DFT results

A neutral vacant Hf site in anatase hafnium oxide (30-atom cell) was studied in PBE, where its total spin moment per cell equals 4 μB and its maximum local spin moment equals 0.738 μB.